{"compound": "bare Co(0001) versus methylated amorphous SiO2 (SiOCH model) with 2.8 Si-CH3 per nm² and 1.4 OH per nm²", "system": "initial uptake of bis(ethylcyclopentadienyl)ruthenium after the inhibitor aniline (100 Pa; a full layer wherever it stays), precursor pressure of 10 Pa", "method": "transition-state theory on r2SCAN+rVV10 (no better than guessing on published processes)", "remark": "this method missed its lab check on sticking probabilities; first steps on ideal surfaces, not a film's selectivity; one patch of a glass that a learned potential made; the limits are for a further step that takes 1 s or no time; the slab may have a lower form; this approach missed its lab check on selectivity; uptake on Co(0001) may be too high; uptake on SiOCH is rough", "lower bound on log10 of the ratio of uptake rates, Co(0001) to SiOCH, at 150 °C": 8.8, "upper bound of log_10(r_Co(0001)/r_SiOCH), r = uptake rate, at 150 °C": 12.8}